We ran r2SCAN shifted to the HSE06 gap on ReGaSi (rhenium gallium silicide) (P4/nmm) and found that its refractive index at 589 nm (across c) is 4.44 and its refractive index at 589 nm (along c) is 5.90.